First-principles data

Al1 Au1 O2 in Pna2₁, No. 33 by MACE-MPA-0 (machine-learned potential) → enthalpy of formation -1.83 eV per atom